Simulation summary

HfRh2Cd in Fm-3m by DFT (PBEsol) => magnetic moment 0.00 μB per atom
Li9Cu4Cl7 (lithium copper chloride) in P4/mmm, No. 123 by optB86b-vdW => magnetic moment 0.00 μB per atom
NaTlCl4 (sodium thallium chloride) in P4/nbm, No. 125 by DFT (r2SCAN) => magnetic moment 0.00 μB per atom
B4Nb3O16V in P-4m2, No. 115 by DFT (r2SCAN) => magnetic moment 0.00 μB per atom
InAlSb2 (indium aluminum antimonide) in R3m, No. 160 by r2SCAN+rVV10 => magnetic moment 0.00 μB per atom
Na3Tl2Te (sodium thallium telluride) in P-3m1, No. 164 by DFT (PBE) => magnetic moment 0.00 μB per atom
LiBO2 in Ima2 by hybrid DFT (HSE06) => magnetic moment 0.00 μB per atom
LiSi2P3 in Cc by r2SCAN+rVV10 => magnetic moment 0.00 μB per atom
intermetallic LaCuSn in P63mc, No. 186 by DFT (PBEsol) => magnetic moment 0.00 μB per atom
K3NaBaSb2 (potassium sodium barium antimonide) in R3m, No. 160 by r2SCAN+rVV10 => magnetic moment 0.00 μB per atom
intermetallic LiIrBe2 in Fm-3m, No. 225 by DFT (r2SCAN) => magnetic moment 0.00 μB per atom
LiSnBr3 (lithium tin bromide) in R3c, No. 161 by DFT (r2SCAN) => magnetic moment 0.00 μB per atom
AsMgNTh in P4/nmm, No. 129 by DFT (r2SCAN) => magnetic moment 0.00 μB per atom
RbLiCd2Bi2 in P-3m1 by DFT (PBEsol) => magnetic moment 0.00 μB per atom
Zr2B2S in P63/mmc by DFT (PBE) => magnetic moment 0.00 μB per atom
FO6P2Y in C2, No. 5 by DFT (LDA) => magnetic moment 0.00 μB per atom
B2 CuZr by DFT (r2SCAN) => magnetic moment 0.40 μB per atom
BaBr2 (barium bromide) in P-6, No. 174 by r2SCAN+rVV10 => magnetic moment 0.00 μB per atom
intermetallic Lu2TcAg in P4/mmm, No. 123 by DFT (r2SCAN) => magnetic moment 0.00 μB per atom
AgBa2O3 in Immm by DFT (r2SCAN) => magnetic moment 0.00 μB per atom
Br4I2Rb2Te in I4/m, No. 87 by r2SCAN+rVV10 => magnetic moment 0.00 μB per atom
BaNb2O6 (barium niobium oxide) in R3m, No. 160 by DFT (r2SCAN) => magnetic moment 0.00 μB per atom
Cl2Cs4O in I4/mmm, No. 139 by r2SCAN+rVV10 => magnetic moment 0.00 μB per atom
La2H2Se in P-3m1 by DFT (r2SCAN) => magnetic moment 0.00 μB per atom
CrP (chromium phosphide) in Pnma, No. 62 by DFT (r2SCAN) => magnetic moment 0.00 μB per atom
CuZnSe2 (copper zinc selenide) in I-42d, No. 122 by DFT (r2SCAN) => magnetic moment 0.00 μB per atom
MoSiP in P4/nmm by DFT (r2SCAN) => magnetic moment 0.00 μB per atom
F3MgTl fluoroperovskite by r2SCAN+rVV10 => magnetic moment 0.00 μB per atom
intermetallic Hf2Mo3Zn in P4/mmm, No. 123 by DFT (r2SCAN) => magnetic moment 0.00 μB per atom
YNi2B2 in I4/mmm by DFT (PBE) => magnetic moment 0.00 μB per atom
Zr2SnB2 in P-6m2 by DFT (r2SCAN) => magnetic moment 0.00 μB per atom
LiPd4InSi (lithium palladium indium silicide) in P4/mmm, No. 123 by DFT (PBEsol) => magnetic moment 0.00 μB per atom